alpha-copper(II) orthovanadate in P-1, triclinic, W substituting for vanadium (W(V)), 1 in every 4 substituted by r²SCAN+rVV10 (remark: doubtful: it includes the strain energy of another functional's geometry) => substitutional energy 0.8 eV
Ca2Au3InAl4 in P-4m2, Cd substituting for In, 1 in 4 by DFT (PBEsol) => substitutional energy 0.1 eV
orthorhombic ZnSiN2 in Pna21, As substituting for N (site 2 of 2), 1 in 16 by r²SCAN+rVV10 => substitutional energy 4.3 eV
monoclinic YAgSSe in P21, monoclinic, Cl substituting for Se (Cl(Se)), 1 in every 8 substituted by HSE06 hybrid DFT => substitutional energy 0.9 eV
rhombohedral Ti4TaAl2C3 in R3m, rhombohedral, B substituting for C (B(C)) (site 3 of 3), 1 in every 12 substituted by r2SCAN meta-GGA => substitutional energy 1.6 eV
fluorite-type PtSn2 in Fm-3m, cubic, Lu substituting for Sn (Lu(Sn)), 1 in every 16 substituted by rev-vdW-DF2 => substitutional energy -2.0 eV
hexagonal Zr3IrNi2Zn3 in P-62m, hexagonal, Mn substituting for Ni (Mn(Ni)), 1 in every 6 substituted by r2SCAN meta-GGA => substitutional energy 1.7 eV
A15 Nb3Si in Pm-3n, cubic, Pd substituting for Nb (Pd(Nb)), 1 in every 24 substituted by DFT-LDA (remark: doubtful: it includes the strain energy of another functional's geometry) => substitutional energy -0.7 eV
tetragonal FeRh3Al2 in P4/mmm, tetragonal, Mn substituting for Fe (Mn(Fe)), 1 in every 4 substituted by DFT (PBEsol) => substitutional energy -0.2 eV
rhombohedral Mg2TeCl2 in R-3m, rhombohedral, Sb substituting for Te (Sb(Te)), 1 in every 7 substituted by DFT-LDA (remark: doubtful: it includes the strain energy of another functional's geometry) => substitutional energy 1.6 eV
triclinic Sc3Te4 in P-1, triclinic, Se substituting for Te (Se(Te)) (4-fold site), 1 in every 20 substituted by PET-MAD-S 1.6 (machine-learned potential) => substitutional energy -0.7 eV
triclinic Mo4S4Se3Te in P1, triclinic, P substituting for S (P(S)) (site 1 of 4), 1 in every 8 substituted by optPBE-vdW => substitutional energy 1.5 eV
tetragonal TaRh2Zn in I4/mmm, tetragonal, Ga substituting for Zn (Ga(Zn)), 1 in every 8 substituted by DFT (PBEsol) => substitutional energy -0.4 eV
cubic pyrochlore calcium pyrotantalate, P substituting for O (P(O)) (next to 2 Ta), 1 in every 28 substituted by r²SCAN+D3(BJ)-ATM => substitutional energy 8.5 eV
D022 VPt3 in I4/mmm, Si substituting for V, 1 in 8 by r2SCAN meta-GGA (remark: doubtful) => substitutional energy 1.2 eV
tetragonal Ta3B2 in P4/mbm, tetragonal, O substituting for B (O(B)), 1 in every 12 substituted by DFT (PBEsol) => substitutional energy 0.1 eV
TlHSnF6 in P1, Sb substituting for Sn, 1 in 4 by HSE06 hybrid DFT (remark: doubtful: it includes the strain energy of another functional's geometry) => substitutional energy 1.8 eV
hexagonal Ta3CrSe8 in P-6m2, hexagonal, Sb substituting for Ta (Sb(Ta)) (site 2 of 2), 1 in every 9 substituted by rVV10 (remark: not the ground state) => substitutional energy 3.2 eV
tetragonal RbNaS in P4/nmm, tetragonal, Pb substituting for Na (Pb(Na)), 1 in every 8 substituted by r2SCAN meta-GGA => substitutional energy 3.2 eV
RuTlOCl4, Te substituting for Cl (Te(Cl)) in a sheet, 1 in every 16 substituted by optPBE-vdW (remark: doubtful: it includes the strain energy of another functional's geometry) => substitutional energy 1.4 eV
rhombohedral Y4Zn3In in R-3m, rhombohedral, Al substituting for In (Al(In)), 1 in every 4 substituted by r2SCAN meta-GGA => substitutional energy 0.3 eV
orthorhombic molybdenum diphosphide in Cmc21, orthorhombic, Ag substituting for Mo (Ag(Mo)), 1 in every 12 substituted by PET-OMat-S (machine-learned potential) => substitutional energy 3.5 eV
orthorhombic Sr4PSe2 in Cmcm, orthorhombic, S substituting for P (S(P)), 1 in every 6 substituted by HSE06 hybrid DFT => substitutional energy -0.9 eV
rhombohedral TiSe2O6 in R3, rhombohedral, Sc substituting for Ti (Sc(Ti)), 1 in every 4 substituted by r²SCAN+D3(BJ) => substitutional energy 0.7 eV